Calculated properties

Formula, Space group, Method, Remark, Formation energy from the elements [eV atom⁻¹]
Ba3O, Cmme, r2SCAN+D3(BJ), -, -1.34
Mg4Au3Ga, R-3m, HSE06, doubtful: it includes the strain energy of another functional's geometry, -0.47